First-principles data

The S_As defect in zinc-blende InAs was studied in a hydrogen-like model (on r2SCAN+rVV10's band mass) (remark: a hydrogen-like estimate), where its distance of the deepest charge transition level from the closer band edge, calculated with HSE06 equals 0.00 eV and its EC − ED for S (HSE06) equals 0.00 eV. The Cl_S defect in tetragonal LiBS2 [No. 122] was studied in the study of a defect in HSE06 (with r2SCAN+rVV10's lattice and size correction), where its distance of the deepest charge transition level from the closer band edge, calculated with HSE06 equals 0.82 eV and its dopant donor level below the CBM (HSE06) equals 0.82 eV. The Si_Mg defect in alpha-Mg2GeO4 was studied in the study of a defect in HSE06 (with r2SCAN's lattice and size correction), where its distance of the deepest charge transition level from the closer band edge, calculated with HSE06 equals 0.66 eV. Within a hydrogen-like model (on r2SCAN's band mass), the Sn_In defect in orthorhombic Mg2InSbN4 [No. 31] (remark: a hydrogen-like estimate) is found to have a distance of the deepest charge transition level from the closer band edge, calculated with HSE06 of 0.03 eV and an EC − ED for Sn (HSE06) of 0.03 eV.